First-principles data

Formula & Space group & Case & Method & Result \\
\hline
ScYSe & #129 & +0.8% biaxial strain parallel to (001) & LAK & density of states within about 0.2 eV of the Fermi level 0.735 states/eV per atom \\
HfVCN & #160 & under uniaxial strain of +1.5% in the [1$\bar{1}$00] direction & DFT (PBEsol) & density of states within about 0.2 eV of the Fermi level 0.453 states/eV per atom; mean Fermi velocity 4.008 10⁵ m/s; energy relative to the unstrained cell 3.143 meV/atom; uniaxial stress, positive in tension 6.594 GPa \\
GaY & #63 & under uniaxial strain of -1% in the [100] direction & hybrid DFT (HSE06) & density of states within about 0.2 eV of the Fermi level 0.628 states/eV per atom; mean Fermi velocity 3.482 10⁵ m/s; energy relative to the unstrained cell 0.721 meV/atom; uniaxial stress, positive in tension -0.990 GPa \\
Hg2CuTi-type CoMn$_2$Ge & - & - & vdW-DF-cx & density of states within about 0.2 eV of the Fermi level 0.833 states/eV per atom; mean Fermi velocity 1.251 10⁵ m/s; spin polarisation near the Fermi level 96.09 %; largest spin moment on one atom 2.666 μB \\